Hf6NiSb2 (space group P-62m, hexagonal) by DFT-r2SCAN → mean Bader basin volume (Hf) 17.6 Å³, mean Bader basin volume (Ni) 20.2 Å³, mean Bader basin volume (Sb) 29.2 Å³
Rb6OBr4 (space group R-3c) by r2SCAN+rVV10 → mean Bader basin volume (Rb) 28.7 Å³, mean Bader basin volume (O) 19.6 Å³, mean Bader basin volume (Br) 47.0 Å³